Computed values

an O vacancy with added H near the interface of amorphous SiO2 on amorphous InGaZnO4, 3.3 Å into the amorphous InGaZnO4 from interface 1; DFT-r2SCAN (remark: one site in one model; one charge is only metastable; the glass itself may hold the carrier; the passivant doesn't stay bonded at the defect; includes a wider rearrangement of the stack; its depth differs with its charge; the same calculation in HSE06 missed its lab check); E$_t$ − E$_v$ (+3/+1), a-InGaZnO$_4$: 1.84 eV
V_O with 2 N substituting for 2 adjacent O, near the amorphous Al$_2$O$_3$/amorphous InGaZnO$_4$ interface, 2.0 Å into the amorphous Al2O3 from interface 1; HISS (remark: one site in one model; a metastable level in HSE06; includes a wider rearrangement of the stack; the same calculation in HSE06 missed its lab check); E$_t$ − E$_v$ (+3/+2), a-InGaZnO$_4$: 2.23 eV; E$_t$ − E$_v$ (+2/+1), a-InGaZnO$_4$: 2.05 eV